Calculated properties

Compound & Case & Theory & Remark & Result \\
\hline
β-phase Si$_{3}$N$_{4}$(0001) covered by 6.0 OH and 6.0 NH per nm² & reaction O-H* + HfCl4 → O-HfCl3* + HCl, supercell area of 1.50 nm² & HSE06-D3(BJ)//r2SCAN+rVV10 & r2SCAN+rVV10 missed its lab check on barriers; a lower path may exist; includes a surface proton's move; the slab has a lower form & E$_{a}$ from the adsorbed state 1.68 eV \\
H-precovered 4H-SiC(0001) surface with bilayer steps, bare only where the reaction needs open sites & reaction CH3* + H* → CH4(g) (recombinative desorption) at two neighbouring atoms of a step's edge (C-CH3 and C-H), surface supercell of 2.62 nm² & RPBE//r2SCAN+rVV10 & r2SCAN+rVV10 missed its lab check on barriers; a higher saddle may lie on the way; a spin crossing wasn't calculated; the saddle covers only part of the step & activation energy 3.34 eV \\
clean Si(001)-(2×1) surface & reaction SiH2Cl2(g) → SiHCl2* + H* (dissociative adsorption; SiHCl2 goes to the Ge atom and H to the Si atom) at neighbouring atoms of two dimers in one row (bare Si and bare Ge), surface supercell of 2.36 nm² & RPBE//r2SCAN+rVV10 & r2SCAN+rVV10 missed its lab check on barriers; the path was followed in a higher electronic state & activation barrier from the adsorbed state 0.43 eV; ΔE$_{TS}$ with reactants at infinite separation as reference 0.62 eV; backward reaction barrier 1.51 eV; overall reaction barrier, maximum energy rise from any state to a subsequent state 0.62 eV \\
non-crystalline SiO$_{2}$ with 4.1 surface OH groups per square nanometer & reaction OH* + BuPO3H2 → O2P(OH)Bu* + H2O (BuPO3H2 = butylphosphonic acid), supercell area of 1.45 nm² & optB88-vdW//r2SCAN+rVV10 & r2SCAN+rVV10 missed its lab check on barriers; one patch of a glass that a learned potential made; the slab has a lower form & E$_{a}$ from the adsorbed state 1.03 eV; ΔE‡ relative to the separated reactants -0.70 eV \\
non-crystalline Al$_{2}$O$_{3}$ with 7.2 surface OH groups per square nanometer & reaction O-H* + Mo(MeCp)(CO)2(NO) → O-Mo(CO)2(NO)* + MeCpH (Mo(MeCp)(CO)2(NO) = dicarbonyl(methylcyclopentadienyl)(nitrosyl)molybdenum), supercell area of 1.11 nm² & rev-vdW-DF2//r2SCAN+rVV10 & r2SCAN+rVV10 missed its lab check on barriers; a higher saddle may lie on the way; crowded by its periodic images; one patch of a glass that a learned potential made; the slab has a lower form & E$_{a}$ from the adsorbed state 1.24 eV; ΔE‡ relative to the separated reactants 0.30 eV \\
Ge(100)-(2×1):H with one H per dimer atom & etch step (*Ge)2(*GeH)GeH + CF2(g) → (*Ge)(*GeH)GeH-CF2-*Ge (CF2 inserting into the Ge-Ge back bond), in-plane cell area of 1.28 nm² & HSE06-D3(BJ)//r2SCAN+rVV10 & r2SCAN+rVV10 missed its lab check on barriers & energy barrier from the adsorbed reactants to the transition state 0.60 eV; saddle-point energy relative to the separated-reactant asymptote 0.42 eV; ΔE‡_rev 1.82 eV; effective barrier (largest energy rise from an earlier to a later state along the pathway) 0.60 eV \\
Cl-covered Si(001)-2×1 & reaction SiH4(g) + Cl* → H* + SiH3Cl(g) (exchange with a surface group; the two bonds swap partners) at a surface Si atom, 2.36 nm² cell & rev-vdW-DF2//r2SCAN+rVV10 & not checked against measurements & activation barrier from the adsorbed state 1.49 eV; ΔE$_{TS}$ with reactants at infinite separation as reference 1.36 eV; E$_{b}$,rev referenced to the adsorbed products 1.25 eV \\
adsorbate-free rutile-type TiO$_{2}$(110) & etch step CH3F(g) → CH3 (on 1 O) + F (on 1 Ti) (CH3F breaking its C-F bond), cell area 1.15 nm² & HSE06-D3(BJ)//r2SCAN+rVV10 & not checked against measurements; sensitive to the slab's thickness & intrinsic activation energy (relative to the adsorbed reactant) 1.98 eV; saddle-point energy relative to the separated reactants 1.31 eV; backward reaction barrier 3.11 eV \\
clean Si(001)-(2×1) with one subsurface P atom just below the reaction site & reaction SiH2Cl2(g) → SiHCl2* + H* (dissociative adsorption) at the two atoms of one dimer (bare Si and bare Si), surface supercell of 2.36 nm² & rev-vdW-DF2//r2SCAN+rVV10 & r2SCAN+rVV10 missed its lab check on barriers & activation barrier from the adsorbed state 0.28 eV; ΔE$_{TS}$ with reactants at infinite separation as reference -0.06 eV; backward reaction barrier 2.10 eV; overall reaction barrier, maximum energy rise from any state to a subsequent state 0.28 eV \\
clean (100) surface of TiN & reaction Hf(NMe2)4 → Hf(NMe2)3* + NMe2* (dissociative adsorption), surface supercell of 1.16 nm² & r2SCAN+rVV10 & this method missed its lab check on barriers; crowded by its periodic images; its electronic state is in doubt & activation barrier from the adsorbed state 1.22 eV; ΔE$_{TS}$ with reactants at infinite separation as reference -1.81 eV; backward reaction barrier 0.68 eV; overall reaction barrier, maximum energy rise from any state to a subsequent state 1.22 eV \\
clean (110) facet of W & reaction SiMe3(NHSiMe3) → Si2C5H16N* + CH3* (SiMe3(NHSiMe3) = hexamethyldisilazane), supercell area of 1.13 nm² & rev-vdW-DF2//r2SCAN+rVV10 & r2SCAN+rVV10 missed its lab check on barriers & E$_{a}$ from the adsorbed state 0.50 eV; ΔE‡ relative to the separated reactants -0.24 eV \\
non-crystalline InGaZnO$_{4}$ with 6.9 surface OH per nm² & reaction O-ZrCl3* + H2O → O-ZrCl2(OH)* + HCl (co-reactant's ligand exchange; following O-H* + ZrCl4 → O-ZrCl3* + HCl; the grafted Zr is bonded to one O and one OH of the surface), surface supercell of 1.16 nm² & HSE06-D3(BJ)//r2SCAN+rVV10 & r2SCAN+rVV10 missed its lab check on barriers; a higher saddle may lie on the way; one patch of a glass that a learned potential made; other bonds change too; the reference surface relaxed to a lower form & activation barrier from the adsorbed state 1.22 eV; ΔE$_{TS}$ with reactants at infinite separation as reference 0.29 eV; E$_{b}$,rev referenced to the adsorbed products 0.15 eV; energetic span of the reaction path, desorption included (largest rise from any state to a later one) 1.47 eV \\
bare (010) face of alpha-phase MoO$_{3}$ & ligand transfer O* + SOCl2 → O-SOCl* + Cl*, which hands Cl to a top Mo atom (originally bonded to 6 O), cell area 1.29 nm² & HSE06-D3(BJ)//r2SCAN+rVV10 & not checked against measurements; a lower path may exist; the slab may be too thin & intrinsic activation energy (relative to the adsorbed reactant) 2.17 eV; saddle-point energy relative to the separated reactants 1.86 eV; backward reaction barrier 0.43 eV; overall activation energy, taken as the largest climb from any state to a later one 2.17 eV \\
fluorine-passivated β-Ga$_{2}$O$_{3}$(010) with 11.6 fluorine atoms per nm² & ligand transfer F* + AlCl(CH3)2 → Cl* + AlF(CH3)2, which hands Cl to a top Ga atom (originally bonded to 3 F and 2 O; already with 1 Cl in place of as many F), cell area 1.37 nm² & HSE06-D3(BJ)//r2SCAN+rVV10 & r2SCAN+rVV10 missed its lab check on barriers; a higher saddle may lie on the way; the surface is metastable, as it has a lower form & intrinsic activation energy (relative to the adsorbed reactant) 0.52 eV; saddle-point energy relative to the separated reactants -1.53 eV \\
fluorinated m-ZrO$_{2}$(-111), F areal density 18.0 × 10¹⁴ cm⁻² & ligand transfer F* + TiCl4 → Cl* + TiFCl3, which hands Cl to a top Zr atom (originally bonded to 5 F and 3 O), cell area 1.33 nm² & RPBE//r2SCAN+rVV10 & r2SCAN+rVV10 missed its lab check on barriers; a higher saddle may lie on the way; a lower path may exist; the starting site has a lower form; the surface is metastable, as it has a lower form & intrinsic activation energy (relative to the adsorbed reactant) -0.08 eV; saddle-point energy relative to the separated reactants 1.44 eV; reverse barrier height referenced to the adsorbed products 0.13 eV \\
clean Ge(001)-2×1 & reaction SiH3CH3(g) → SiH2CH3* + H* (dissociative adsorption; SiH2CH3 goes to the Sn atom and H to the Ge atom) at neighbouring atoms of two dimers in one row (bare Ge and bare Sn), 2.56 nm² cell & RPBE//r2SCAN+rVV10 & r2SCAN+rVV10 missed its lab check on barriers & activation barrier from the adsorbed state 0.63 eV; ΔE$_{TS}$ with reactants at infinite separation as reference 0.92 eV; backward reaction barrier 1.18 eV; overall reaction barrier, maximum energy rise from any state to a subsequent state 0.92 eV \\